GdFe₃Si₂ (space group P6₃/mmc)
functional: r2SCAN
magnetic moment: 0.21 μB/atom